Calculated properties

the aqueous cleavage of the Ge-O bond of Ge(OH)F2-OGe(OH)3 (a cluster model of GeO2) by HF with H3O⁺, 3 further explicit waters, etchant at 1 mol/L, its parts already together, associative path; LC-ωPBE-D3(BJ)/SMD//B3LYP-D4 (remark: this method missed its lab check); Gibbs energy barrier at 25 °C (largest rise from the reactants or any minimum reached first, even off the path): 39.8 kJ/mol; log10 of the Eyring rate per bond in s⁻¹ (25 °C, 1 mol/L of preassociated etchant): 5.8
hydrolytic cleavage of the gallium–phosphorus bond of the GaP model compound Ga(OH)$_{2}$(H$_{2}$O)-PH$_{2}$ by H$_{3}$O⁺ in aqueous acid, no further explicit waters, etchant at 1 mol/L, hydrolysis; LC-ωPBE-D3(BJ)/SMD//B3LYP-D4 (remark: this method missed its lab check; the metal has fewer neighbors than in many solids, so may react far more easily than its film; the metal may hold too few waters; with so few waters the separated reactants lie too high, so the etchant seems too reactive; ωB97M-V's barriers on metals are below measured ones); Gibbs energy barrier at 25 °C (largest rise from the reactants or any minimum reached first): 68.6 kJ/mol; log10 of the Eyring rate per bond in s⁻¹ (25 °C, 1 mol/L of etchant): 0.8
aqueous cleavage of the Si-O bond of Si(OH)3-OC2H5 (a cluster model of deposited SiO2) by acid hydrolysis with H3O⁺, 3 additional explicit water molecules, 1 M etchant, associative mechanism; r²SCAN-D4/SMD//B3LYP-D4 (remark: this method missed its lab check; probably too high, as the hydronium must stay beside the bond); Gibbs energy barrier at 25 °C (largest rise from the reactants or any minimum reached first): 63.5 kJ/mol; log10 of the Eyring rate per bond in s⁻¹ (25 °C, 1 mol/L of etchant): 1.7
the aqueous oxidation of the Si-Si bond of SiH2(OH)-SiH2PH2 (a cluster model of phosphorus-doped silicon) by H2O2, 3 further explicit waters, etchant at 1 mol/L, an alternative to the lowest path found, multistep oxidation; ωB97M-V/SMD//B3LYP-D4 (remark: this method missed its lab check); Gibbs energy barrier at 25 °C (largest rise from the reactants or any minimum reached first): 104.3 kJ/mol
the aqueous cleavage of the Si-O bond of Si(NH2)2(OH)-OSiH3 (a cluster model of silicon oxynitride) by HF2⁻, 3 further explicit waters, etchant at 1 mol/L, an alternative to the lowest path found, associative path; PBE0-D3(BJ)/SMD//B3LYP-D4 (remark: this method missed its lab check); Gibbs energy barrier at 25 °C (largest rise from the reactants or any minimum reached first): 78.3 kJ/mol
aqueous cleavage of the Si-O bond of Si(OCH3)2(CH2OC(O)(C(CH3)(=CH2)))-OCH3 by acid hydrolysis with H3O⁺, 3 additional explicit water molecules, 1 M etchant, associative mechanism; r²SCAN-D4/SMD//B3LYP-D4 (remark: this method missed its lab check; probably too high, as the hydronium must stay beside the bond); Gibbs energy barrier at 25 °C (largest rise from the reactants or any minimum reached first): 63.1 kJ/mol; log10 of the Eyring rate per bond in s⁻¹ (25 °C, 1 mol/L of etchant): 1.7
Hf silicate Si-O scission by F⁻(aq) (cluster model Si(OH)$_{3}$-OHf(OH)$_{3}$), 3 extra explicit H2O, [etchant] = 1 M, associative alternative to the lowest pathway found; r²SCAN-D4/SMD//B3LYP-D4 (remark: this method missed its lab check; the metal has fewer neighbors than in many solids, so may react far more easily than its film; the metal may hold too few waters; forms with a further bridge, which can be much lower, were left out); Gibbs energy barrier at 25 °C (largest rise from the reactants or any minimum reached first): 55.2 kJ/mol
the aqueous cleavage of the Si-C bond of Si(CH3)3-CH3 (a cluster model of a low-k organosilicate) by water, 3 further explicit waters, in pure water, dissociative path; LC-ωPBE-D3(BJ)/SMD//B3LYP-D4 (remark: this method missed its lab check); Gibbs energy barrier at 25 °C (largest rise from the reactants or any minimum reached first): 219.4 kJ/mol; log10 of the Eyring rate per bond in s⁻¹ (25 °C, in pure water): -25.6
aqueous-phase F⁻ attack that cleaves the Si–N bond of the SiN_x model cluster Si(NH2)3-NHSi(OH)3, 3 further explicit waters, etchant at 1 mol/L, associative path; PBE0-D3(BJ)/SMD//B3LYP-D4 (remark: this method missed its lab check; ωB97M-V's Si-N barriers are far below those from measured etch rates); Gibbs energy barrier at 25 °C (largest rise from the reactants or any minimum reached first): 52.2 kJ/mol; log10 of the Eyring rate per bond in s⁻¹ (25 °C, 1 mol/L of etchant): 3.7
aqueous cleavage of the Si-O bond of Si(CH3)3-OSi(CH3)2(OSi(CH3)3) by acid hydrolysis with H3O⁺, reactants plus 3 explicit H2O, etchant conc. 1 M, direct non-adduct route; ωB97M-V/SMD//B3LYP-D4 (remark: this method missed its lab check; probably too high, as the hydronium must stay beside the bond); Gibbs energy barrier at 25 °C (largest rise from the reactants or any minimum reached first): 84.2 kJ/mol; log10 of the Eyring rate per bond in s⁻¹ (25 °C, 1 mol/L of etchant): -2.0; log10 of the second-order Eyring rate constant per bond in L mol⁻¹ s⁻¹ (25 °C, dilute limit): -2.0
breaking of the Ge-Si bond in a cluster model of SiGe, Ge(SiH$_{3}$)(OH)$_{2}$-SiH$_{3}$, on reaction with F⁻ in the aqueous phase, 6 extra explicit H2O, [etchant] = 1 M, associative alternative to the lowest pathway found; LC-ωPBE-D3(BJ)/SMD//B3LYP-D4 (remark: this method missed its lab check; rough, as a constrained structure stands in for a saddle; ωB97M-V's barriers for Ge and SiGe are far above those from measured etch rates); Gibbs energy barrier at 25 °C (largest rise from the reactants or any minimum reached first): 141.8 kJ/mol
the aqueous cleavage of the Si-N bond of Si(NHSiH3)2(OH)-NHSiH3 (a cluster model of silicon nitride) by HF with H3O⁺, 3 further explicit waters, etchant at 1 mol/L, its parts already together, an alternative to the lowest path found, associative path; LC-ωPBE-D3(BJ)/SMD//B3LYP-D4 (remark: this method missed its lab check; ωB97M-V's Si-N barriers are far below those from measured etch rates); Gibbs energy barrier at 25 °C (largest rise from the reactants or any minimum reached first): 38.4 kJ/mol
reaction of HCl with Ge(OH)$_{3}$–OGe(OH)$_{3}$ (model compound for GeO$_{2}$) that cleaves the Ge–O linkage in aqueous solution, 1 M pre-complexed etchant, +3 explicit H2O, associative route; ωB97M-V/C-PCM//B3LYP-D4 (remark: this method missed its lab check); Gibbs energy barrier at 25 °C (largest rise from the reactants or any minimum reached first): 20.2 kJ/mol; log10 of the Eyring rate per bond in s⁻¹ (25 °C, 1 mol/L of preassociated etchant): 9.3
the aqueous cleavage of the Y-O bond of YCl2(H2O)-OY(OH)2(H2O) (a cluster model of Y2O3) by acid hydrolysis with H3O⁺, 3 further explicit waters, etchant at 1 mol/L, hydrolysis; LC-ωPBE-D3(BJ)/SMD//B3LYP-D4 (remark: this method missed its lab check; the metal has fewer neighbors than in many solids, so may react far more easily than its film; the metal may hold too few waters; ωB97M-V's barriers on metals are below measured ones; forms with a further bridge, which can be much lower, were left out); Gibbs energy barrier at 25 °C (largest rise from the reactants or any minimum reached first): 55.5 kJ/mol; log10 of the Eyring rate per bond in s⁻¹ (25 °C, 1 mol/L of etchant): 3.1
aqueous-phase F⁻ attack that cleaves the Si–N bond of the SiN_x model cluster Si(NH$_{2}$)(OH)$_{2}$-NH$_{2}$, 3 additional explicit water molecules, 1 M etchant, associative mechanism; PBE0-D3(BJ)/SMD//B3LYP-D4 (remark: this method missed its lab check; ωB97M-V's Si-N barriers are far below those from measured etch rates); Gibbs energy barrier at 25 °C (largest rise from the reactants or any minimum reached first): 58.7 kJ/mol; log10 of the Eyring rate per bond in s⁻¹ (25 °C, 1 mol/L of etchant): 2.5
the aqueous oxidation of the Ge-H bond of Ge(SiH3)2(OH)-H (a cluster model of SiGe) by peracetic acid, 3 further explicit waters, etchant at 1 mol/L, one-step oxidation; LC-ωPBE-D3(BJ)/SMD//B3LYP-D4 (remark: this method missed its lab check; B3LYP-D4 and ωB97M-V disagree, so the saddle may be misplaced; ωB97M-V's barriers for Ge and SiGe are far above those from measured etch rates); Gibbs energy barrier at 25 °C (largest rise from the reactants or any minimum reached first): 147.4 kJ/mol; log10 of the Eyring rate per bond in s⁻¹ (25 °C, 1 mol/L of etchant): -13.0
reaction of HF$_{2}$⁻ with the SiGe oxide model cluster Ge(OH)$_{3}$-OSiH$_{3}$ in water that breaks the Ge–O bond, 3 additional explicit water molecules, 1 M etchant, associative mechanism; ωB97M-V/C-PCM//B3LYP-D4 (remark: this method missed its lab check); Gibbs energy barrier at 25 °C (largest rise from the reactants or any minimum reached first): 28.6 kJ/mol; log10 of the Eyring rate per bond in s⁻¹ (25 °C, 1 mol/L of etchant): 7.8
cleavage of the Si–Si bond in the Si cluster model Si(SiH$_{3}$)(OH)F-SiH$_{3}$ by aqueous HF$_{2}$⁻, 3 additional explicit water molecules, 1 M etchant, associative mechanism; ωB97M-V/SMD//B3LYP-D4 (remark: this method missed its lab check); Gibbs energy barrier at 25 °C (largest rise from the reactants or any minimum reached first): 51.5 kJ/mol; log10 of the Eyring rate per bond in s⁻¹ (25 °C, 1 mol/L of etchant): 3.8; log10 of the second-order Eyring rate constant per bond in L mol⁻¹ s⁻¹ (25 °C, dilute limit): 3.8
aqueous cleavage of the B-O bond of [B(OH)2F-OSiH3]⁻ (a cluster model of borosilicate glass) by water, 3 further explicit waters, in pure water, dissociative path; DLPNO-CCSD(T)/CBS//B3LYP-D4 plus ωB97M-V/SMD solvation (remark: this method missed its lab check); Gibbs energy barrier at 25 °C (largest rise from the reactants or any minimum reached first): 67.9 kJ/mol; log10 of the Eyring rate per bond in s⁻¹ (25 °C, in pure water): 0.9
Ge-Si bond-breaking step in wet etching of SiGe (modeled by the Ge(OH)$_{2}$F-SiH$_{3}$ cluster) by liquid water, microsolvated by 3 additional waters, in pure water, associative channel; ωB97M-V/SMD//B3LYP-D4 (remark: this method missed its lab check; ωB97M-V's barriers for Ge and SiGe are far above those from measured etch rates); Gibbs energy barrier at 25 °C (largest rise from the reactants or any minimum reached first): 187.0 kJ/mol; log10 of the Eyring rate per bond in s⁻¹ (25 °C, in pure water): -20.0
Sn–O bond cleavage in Sn(OH)$_{3}$-OSn(OH)$_{3}$ (a cluster model of SnO$_{2}$) by OH⁻ in aqueous solution, 3 additional explicit water molecules, 1 M etchant, hydrolysis; PBE0-D3(BJ)/SMD//B3LYP-D4 (remark: this method missed its lab check; the metal has fewer neighbors than in many solids, so may react far more easily than its film; the metal may hold too few waters; ωB97M-V's barriers on metals are below measured ones; forms with a further bridge, which can be much lower, were left out); Gibbs energy barrier at 25 °C (largest rise from the reactants or any minimum reached first): 38.8 kJ/mol; log10 of the Eyring rate per bond in s⁻¹ (25 °C, 1 mol/L of etchant): 6.0
hydrolytic cleavage of the boron–nitrogen bond of the SiBN model compound B(OH)$_{2}$-NHSiH$_{3}$ by H$_{3}$O⁺ in aqueous acid, 3 extra explicit H2O, [etchant] = 1 M, associative alternative to the lowest pathway found; ωB97M-V/C-PCM//B3LYP-D4 (remark: this method missed its lab check); Gibbs energy barrier at 25 °C (largest rise from the reactants or any minimum reached first): 52.8 kJ/mol
the aqueous cleavage of the Ge-Si bond of Ge(SiH3)2(OH)-SiH3 (a cluster model of SiGe) by HF2⁻, 3 further explicit waters, etchant at 1 mol/L, direct path with no adduct; r²SCAN-D4/SMD//B3LYP-D4 (remark: this method missed its lab check; a structure keeps a stray imaginary mode; ωB97M-V's barriers for Ge and SiGe are far above those from measured etch rates); Gibbs energy barrier at 25 °C (largest rise from the reactants or any minimum reached first): 143.0 kJ/mol; log10 of the Eyring rate per bond in s⁻¹ (25 °C, 1 mol/L of etchant): -12.3
OH⁻ attack on GeH$_{2}$(SiH$_{3}$)–H (molecular model of SiGe) in water with rupture of the Ge–H bond, 3 additional explicit waters, etchant concentration 1 mol/L, direct mechanism with no adduct formation, alternative to the lowest-energy path located; LC-ωPBE-D3(BJ)/SMD//B3LYP-D4 (remark: this method missed its lab check; ωB97M-V's barriers for Ge and SiGe are far above those from measured etch rates); Gibbs energy barrier at 25 °C (largest rise from the reactants or any minimum reached first): 138.9 kJ/mol